First-principles data

According to B2GP-PLYP-D3(BJ)//ωB97X-D3(BJ), e + CoCl₂(NH₂) → Cl + CoCl(NH₂)+ + 2e (dissociative ionization, gas phase) (remark: not checked against measurements; an electronic state is unsure; a ground state's spin is unsure) has a thermodynamic threshold (T = 0 K) of 11.12 eV.